Computed values

crystal, symmetry, method, remark, electron effective mass m* [m₀]
Ge3 Se2 Sn1 Te2, R3m, r2SCAN+rVV10, -, 0.30
S2 Sb1 Sc1, P1, rev-vdW-DF2, -, 0.57
Li1 Pt1 Sn1 Y1, F-43m, r2SCAN-L, doubtful, 1.08
LaH2Br, R-3m, rev-vdW-DF2, -, 2.90
K1 Na1 P2 Zn2, P-3m1, WC, -, 0.13
Ca2 H5 Ir1, I4mm, HSE12s, doubtful, 0.58
dicalcium silicate, Fddd, DFT-PBEsol, -, 0.46
Ga2 Ge1 Mg1 N4, I-4, DFT-r2SCAN, -, 0.20
As2 Hf1 Ni1 Sr1, I-4m2, DFT-HSE06, doubtful, 0.78
Ag3 S1 Se3 Ta1, R3m, DFT-PBEsol, -, 0.44
ScInCdSe3, Cmcm, DFT-r2SCAN, doubtful: this method may have relaxed the cell to another structure than the given one, 0.64
Au1 Rb1 Se1 Te2, C2/c, DFT-r2SCAN, -, 0.63
Zn2SiO4, Pbam, vdW-DF2, -, 0.25
Ba3 Ca3 O18 Sr2 Ta4, P-6, r2SCAN+D3(BJ), -, 2.33
Sn2GeSiO8, Cmmm, DFT-PBEsol, -, 0.23
B1 Ga3 P4, Cm, DFT-r2SCAN, -, 0.36
HgGaAlTe3Se, P1, DFT-PBEsol, doubtful, 0.16
Ag2ZnSiTe4, I-4, DFT (LDA), -, 0.07
YLuSi2O7, C2, DFT-PBEsol, -, 0.49
Li2InScSe3S, P1, DFT-PBEsol, -, 0.76
Al1 O8 Sc1 Ta2, P2/m, HLE17, doubtful, 1.16
Au1 Cs1 Mg1 Te2, Cmme, r2SCAN+SOC, -, 0.39
In2Ga2SeS3, Pm, DFT-PBEsol, -, 0.36
Ga1 N4 Sc1 Y2, R3m, DFT-r2SCAN, -, 0.33
Hg2 Mg1 S4 Zn1, Cm, HISS, -, 0.17
Br2 Sr2 Te1, R-3m, rVV10, -, 0.56
Al2 Ga1 Lu1 O6, R3m, N12, -, 0.41
Cd1 Mg2 Se5 Zn2, R3m, vdW-DF-cx, -, 0.12
Br6 Cd1 Cs1 Sc1, P312, DFT-PBEsol, doubtful, 1.06
Cs4SeTe, P4/mmm, mTASK, -, 0.69
Ag1 Cl5 Li4, R-3m, PBEsol+D3, -, 0.70
Al2SSe2, Imm2, DFT-PBEsol, -, 0.37